Y6PAs5 (space group C2/m), neutral vacancy on the As sublattice (site 1 of 3), cell size N_atoms = 36
functional: LDA
average DOS within approximately ±0.4 eV of the Fermi level: 0.219 states/eV per atom

Au3In4 (space group C2/m), neutral vacancy on the In sublattice (6-fold site), cell size N_atoms = 28
functional: PBEsol
average DOS within approximately ±0.4 eV of the Fermi level: 0.391 states/eV per atom

PdAl (space group P2_13), substitutional Ge impurity at the Al site, on 1 of 16 sublattice sites
functional: r2SCAN
average DOS within approximately ±0.4 eV of the Fermi level: 0.208 states/eV per atom

ScRu6P4 (space group P-6m2), neutral vacancy on the Ru sublattice (4-fold site), cell size N_atoms = 33
functional: rMS-RPBEl
average DOS within approximately ±0.4 eV of the Fermi level: 0.480 states/eV per atom

HfZrSe2Te2 (space group P3m1)
functional: r2SCAN+D3(BJ)
average DOS within approximately ±0.4 eV of the Fermi level: 0.192 states/eV per atom

WAu2 (space group Cmcm)
functional: mBEEF
average DOS within approximately ±0.4 eV of the Fermi level: 0.719 states/eV per atom

NbWMo6 (space group P4/mmm), neutral antisite Nb on the W sublattice, cell size N_atoms = 32
functional: LDA
average DOS within approximately ±0.4 eV of the Fermi level: 0.515 states/eV per atom

Ag4Zn8Ga (space group Pmm2), Cd substituting for Ag (site 3 of 4), 25% Cd
functional: r2SCAN
average DOS within approximately ±0.4 eV of the Fermi level: 0.256 states/eV per atom

YSc4Hf (space group Amm2)
functional: HSE06
average DOS within approximately ±0.4 eV of the Fermi level: 1.145 states/eV per atom

TiNi3Ge2 (space group P63/mmc)
functional: HISS
average DOS within approximately ±0.4 eV of the Fermi level: 0.457 states/eV per atom

PdAu4Al (space group Amm2), substitutional Pt impurity at the Pd site, on 1 of 6 sublattice sites
functional: LDA
average DOS within approximately ±0.4 eV of the Fermi level: 0.331 states/eV per atom

AgCu3Zn4 (space group P4/mmm), neutral antisite Zn on the Cu sublattice (site 3 of 3), cell size N_atoms = 32
functional: HSE06
average DOS within approximately ±0.4 eV of the Fermi level: 0.213 states/eV per atom

Fe2Pt2PdNi3 (space group P4mm), neutral vacancy on the Ni sublattice (next to 4 Fe, 4 Ni and 4 Pt), cell size N_atoms = 32
functional: r2SCAN
average DOS within approximately ±0.4 eV of the Fermi level: 0.697 states/eV per atom
electron spin polarization in an energy window around EF: -54.20 %
total magnetization of the cell: 38.23 μ_B
maximum local spin moment: 3.360 μ_B

CaCuO2 (space group Cmmm), neutral Cu vacancy (4-fold site), 32-atom cell
functional: LDA
average DOS within approximately ±0.4 eV of the Fermi level: 0.297 states/eV per atom

Hf2NbC3 (space group I4/mmm), neutral antisite Nb on the Hf sublattice, cell size N_atoms = 30
functional: mBEEF
average DOS within approximately ±0.4 eV of the Fermi level: 0.248 states/eV per atom

Zr3Pt4 (space group R-3), substitutional Pd impurity at the Pt site (site 1 of 3), on 1 of 16 sublattice sites
functional: r2SCAN
average DOS within approximately ±0.4 eV of the Fermi level: 0.585 states/eV per atom

CaCoCuGe2 (space group I-4m2), neutral Ge-on-Co antisite, 25-atom cell
functional: r2SCAN
average DOS within approximately ±0.4 eV of the Fermi level: 0.389 states/eV per atom
electron spin polarization in an energy window around EF: -15.89 %
maximum local spin moment: 1.230 μ_B

MgAgSb (space group I-4c2)
functional: r2SCAN
average DOS within approximately ±0.4 eV of the Fermi level: 0.065 states/eV per atom

L12 Ni3Ge (space group Pm-3m), substitutional Rh impurity at the Ge site, on 1 of 8 sublattice sites
functional: r2SCAN
average DOS within approximately ±0.4 eV of the Fermi level: 0.946 states/eV per atom

Y5Co2Pt (space group Fmmm), substitutional Fe impurity at the Co site, on 1 of 8 sublattice sites
functional: optPBE-vdW
average DOS within approximately ±0.4 eV of the Fermi level: 0.925 states/eV per atom

Ba4Rh2Ag (space group I-42d), substitutional Pt impurity at the Ag site, on 1 of 4 sublattice sites
functional: r2SCAN+D3(BJ)+SOC
average DOS within approximately ±0.4 eV of the Fermi level: 0.447 states/eV per atom

BaMoSbO6 (space group P312), neutral interstitial Sb, cell size N_atoms = 27
functional: SCAN
average DOS within approximately ±0.4 eV of the Fermi level: 0.166 states/eV per atom

SrMg7Al5 (space group Cm), neutral Al-on-Mg antisite (next to 4 Al, 9 Mg and 1 Sr), 26-atom cell
functional: PBEsol
average DOS within approximately ±0.4 eV of the Fermi level: 0.403 states/eV per atom

Sc6O5 (space group C2/m), neutral O vacancy (site 3 of 3), 33-atom cell
functional: HISS
average DOS within approximately ±0.4 eV of the Fermi level: 0.372 states/eV per atom

W2TiMoTe8 (space group P3m1), substitutional Sb impurity at the Te site (site 8 of 8), on 1 of 24 sublattice sites
functional: rVV10
average DOS within approximately ±0.4 eV of the Fermi level: 0.415 states/eV per atom

TaPt2S2Se4 (space group Cm), neutral antisite S on the Se sublattice (site 3 of 4), cell size N_atoms = 27
functional: rVV10
average DOS within approximately ±0.4 eV of the Fermi level: 0.367 states/eV per atom

GaAlNP (space group P-4m2), substitutional O impurity at the N site, on 1 of 8 sublattice sites
functional: PBEsol
average DOS within approximately ±0.4 eV of the Fermi level: 0.067 states/eV per atom

Y3ScAl4 (space group P4/mmm), substitutional Zn impurity at the Al site (8-fold site), on 1 of 16 sublattice sites
functional: r2SCAN
average DOS within approximately ±0.4 eV of the Fermi level: 0.438 states/eV per atom

Sn3SbBi3 (space group P-1), substitutional Al impurity at the Sn site (site 2 of 3), x_Al = 8.33%
functional: HSE12s
average DOS within approximately ±0.4 eV of the Fermi level: 0.441 states/eV per atom

ScTi2Al4 (space group I4/mmm), neutral vacancy on the Ti sublattice, cell size N_atoms = 28
functional: r2SCAN+D3(BJ)-ATM
average DOS within approximately ±0.4 eV of the Fermi level: 0.797 states/eV per atom

CaCo2As2 (space group I4/mmm), neutral vacancy on the Co sublattice, cell size N_atoms = 25
functional: LDA
average DOS within approximately ±0.4 eV of the Fermi level: 0.767 states/eV per atom
electron spin polarization in an energy window around EF: -1.95 %
total magnetization of the cell: 4.098 μ_B
maximum local spin moment: 0.591 μ_B

Ta2Si (space group I4/mcm), substitutional Ag impurity at the Ta site, on 1 of 16 sublattice sites
functional: MS-PBEl
average DOS within approximately ±0.4 eV of the Fermi level: 0.545 states/eV per atom